DFT results

formula & space group & case & theory & remark & result \\
\hline
Ag & Fm-3m, no. 225 & substrate-free layer, 0.47 nm thick, parallel to the (111) plane, 2 atomic layers, 300 K, current along [10-1] & r2SCAN & not checked against measurements & ballistic conductance per width 5.95 G₀/nm; ballistic conductance per cross-sectional area 0.972 ×10¹⁵ S/m²; ratio to the bulk's ballistic conductance per area 1.07; ratio to the bulk's conductivity (at the same constant relaxation time) 1.05 \\
Au & Fm-3m, no. 225 & substrate-free layer, 1.17 nm thick, parallel to the (110) plane, 8 atomic layers, 300 K, current along [1-10] & PBEsol on rescaled r2SCAN geometries & not checked against measurements & ballistic conductance per width (Fermi level shifted by -0.2 eV) 14.2 G₀/nm; ballistic conductance per width (Fermi level shifted by -0.1 eV) 14.2 G₀/nm; ballistic conductance per width (Fermi level shifted by +0.1 eV) 14.1 G₀/nm; ballistic conductance per width (Fermi level shifted by +0.2 eV) 14.7 G₀/nm \\
Cu & Fm-3m, no. 225 & substrate-free layer, 3.92 nm thick, parallel to the (111) plane, 19 atomic layers, 300 K, current along [10-1] & PBEsol on rescaled r2SCAN geometries & not checked against measurements & ballistic conductance per width 59.0 G₀/nm; ballistic conductance per cross-sectional area 1.17 ×10¹⁵ S/m²; ratio to the bulk's ballistic conductance per area 0.989; ratio to the bulk's conductivity (at the same constant relaxation time) 0.931 \\
Al3Sc & Pm-3m & free-standing 1.18 nm thick (111) film, 5 atomic layers, with 3.5 H atoms/nm² adsorbed in an ordered layer on the top face, 300 K, current along [10-1] & r2SCAN & not checked against measurements & ballistic conductance per width 4.97 G₀/nm; ballistic conductance per cross-sectional area 0.327 ×10¹⁵ S/m²; ratio to the bulk's ballistic conductance per area 0.572; ratio to the bulk's conductivity (at the same constant relaxation time) 0.307; ratio to the clean film's ballistic conductance (along the same crystal direction) 0.961 \\